Computed values

With LDA+U, we obtain for Hf2SnSiO8 (Cmm2) a calculated E<sub>g</sub> (direct) of 2.847 eV. Calculations on MgZn3S2Te2 (R3m) with rev-vdW-DF2 yield a calculated E<sub>g</sub> (direct) of 0.357 eV.